Computed values

| Compound | Symmetry | System | Functional | Remark | Result |
|---|---|---|---|---|---|
| Ag2CaGeS4 | #23 | ε_[100] = -0.75%, uniaxial | r2SCAN | - | atomic volume 21.9 Å3/atom |
| K2LuTlI6 | R3 | - | PBEsol | - | bulk elastic modulus 13 GPa |
| Ag2Sb2SeS5 | Cm | - | HSE06 | - | calculated band gap 0.00 eV |
| Pb4O2F2IBr | #35 | - | PBEsol | - | calculated band gap 1.95 eV |
| ZrLuN2 | #166 | - | PBEsol | without LO-TO splitting | highest-frequency Γ mode without LO–TO splitting 566 1/cm |
| TlAgGeF6 | #149 | under biaxial strain of -1.5% in the (0001) plane | r2SCAN | - | lowest zone-center optical phonon frequency (negative if imaginary) -38.49 1/cm; average ε∞ 2.350; direction-averaged n(0) 1.533; optical anisotropy Δn (ne − no) -0.018 |
| Zn3AuAg2 | #166 | - | r2SCAN | - | density ρ 10.56 g/cm^3; average nearest-neighbor distance 2.700 Å; unit-cell edge length a 5.109 Å; cell length c 12.70 Å; average Ag-site bond length (16 nearest neighbors) 3.044 Å |
| Ga2Si4O11 | P-1 | - | rVV10 | - | bulk elastic modulus 64 GPa |
| Ga3Co2Ti3 | #189 | - | HSE06 | - | calculated band gap 0.00 eV |
| AuMoTa | #65 | - | r2SCAN | - | E_form -0.05 eV atom⁻¹ |
| TiPdRhGa | I-4m2 | - | HSE06 | - | E_form -0.97 eV atom⁻¹ |
| AlGa2P2As | #119 | - | r2SCAN | - | directionally averaged hole effective mass (harmonic mean) 0.249 m0 |